Simulation summary

RPBE on r2SCAN+rVV10 geometries run on single Mn atom on freestanding pristine monolayer 1T-HfSe2 (remark: the same calculation in r2SCAN+rVV10 missed its lab check; may not be converged) finished: binding energy (at its deepest site, against the free atom, positive if bound) = 1.81 eV, energy relative to the free atom (at the transition state for passing through) = 0.01 eV